Calculated properties

LuScIn$_2$N$_4$ (R-3m, rhombohedral) | SCAN+rVV10 | atomic volume 12.4 A^3/atom